Computed values

[r2SCAN] ι-Ce7O12 (remark: the magnetic order is undecided): magnetic moment = 0.2 μB per atom
[r2SCAN+rVV10] Sc3Zr2Bi3 in P63/mcm: magnetic moment = 0.0 μB per atom
[r2SCAN+rVV10] RbMgBi in No. 129: magnetic moment = 0.0 μB per atom
[r2SCAN+rVV10] CsHf12Ga3C6Bi6 in No. 189: magnetic moment = 0.0 μB per atom
[r2SCAN] Li6Ca2PbO6 in No. 148: magnetic moment = 0.0 μB per atom
[r2SCAN+rVV10] CsCuSnS3 in No. 115: magnetic moment = 0.0 μB per atom
[r2SCAN] CsBeNbSe4 in No. 82: magnetic moment = 0.0 μB per atom
[r2SCAN] CsSr6Nb16O32 in No. 25: magnetic moment = 0.0 μB per atom
[r2SCAN] GaGeSe in No. 166: magnetic moment = 0.0 μB per atom
[r2SCAN] LaYPbBi in Cmcm: magnetic moment = 0.0 μB per atom
[r2SCAN+rVV10] Ag2BeSiSe2S2 in No. 5: magnetic moment = 0.0 μB per atom
[r2SCAN+rVV10] K2Zn(N3)N in No. 12: magnetic moment = 0.0 μB per atom
[HSE06] MgNi7Ge4O16 in No. 166 (remark: the magnetic order is undecided): magnetic moment = 0.1 μB per atom
[r2SCAN] Sc8Ti7N14 in C2/m: magnetic moment = 0.0 μB per atom
[r2SCAN] CsMg4As3 in No. 123: magnetic moment = 0.0 μB per atom
[r2SCAN] BaMg30B42 in No. 143: magnetic moment = 0.0 μB per atom